{"compound": "orthorhombic MgSiN2", "space_group": "Pna21", "method": "r2SCAN", "electron effective mass along b [m0]": 0.36, "c-axis electron effective mass [m0]": 0.37, "electron effective mass m_e* along the a direction [m0]": 0.38}
{"compound": "Ba2F2O2", "space_group": "C2/m", "method": "r2SCAN", "conduction-band effective mass at 13° from [101] [m0]": 0.74, "electron effective mass along b [m0]": 0.75, "conduction-band effective mass at 6° from [10−1] [m0]": 1.8}
{"compound": "BiCl4K", "space_group": "C2/c", "method": "r2SCAN+rVV10", "conduction-band effective mass at 3° from the a axis [m0]": 5.9, "effective electron mass at 3° to the ab-plane normal [m0]": 9.9, "electron effective mass along b [m0]": 21}
{"compound": "AgBr4CdCs", "space_group": "P2_1/m", "method": "r2SCAN+rVV10", "electron effective mass along b [m0]": 0.35, "effective electron mass at 19° to the ab-plane normal [m0]": 0.36, "conduction-band effective mass at 19° from the a axis [m0]": 0.42}
{"compound": "Ce2CuLiO2Se2", "space_group": "P-4m2", "method": "r2SCAN", "electron effective mass in the ab plane [m0]": 1.5, "c-axis electron effective mass [m0]": 29}
{"compound": "Cl8Ga2Ge", "space_group": "C2/m", "method": "r2SCAN+rVV10", "conduction-band effective mass at 16° from [101] [m0]": 0.56, "conduction-band effective mass at 23° from [10−1] [m0]": 1.6, "electron effective mass along b [m0]": 1.7}
{"compound": "LiNa2Ni3O6", "space_group": "P-1", "method": "r2SCAN+U", "conduction-band effective mass at 3° from [1−11] [m0]": 1.1, "conduction-band effective mass at 26° from [1−1−1] [m0]": 2.6, "conduction-band effective mass at 19° from [110] [m0]": 12}
{"compound": "Cl2CsKO8", "space_group": "R-3m", "method": "r2SCAN", "electron effective mass in the ab plane [m0]": 0.57, "c-axis electron effective mass [m0]": 0.59}
{"compound": "orthorhombic silver tantalate", "method": "r2SCAN", "electron effective mass along b [m0]": 0.32, "c-axis electron effective mass [m0]": 0.34, "electron effective mass m_e* along the a direction [m0]": 3.3}
{"compound": "CrO7SbY2", "space_group": "Imma", "method": "r2SCAN+U", "electron effective mass along b [m0]": 0.60, "c-axis electron effective mass [m0]": 0.63, "electron effective mass m_e* along the a direction [m0]": 0.95}
{"compound": "As2Li3Ra", "space_group": "C2/m", "method": "r2SCAN", "c-axis electron effective mass [m0]": 0.30, "electron effective mass along b [m0]": 0.69, "electron effective mass perpendicular to the bc plane [m0]": 28}
{"compound": "magnesium gallium selenide", "space_group": "P-42m", "method": "r2SCAN+rVV10", "electron effective mass in the ab plane [m0]": 0.19, "c-axis electron effective mass [m0]": 0.21}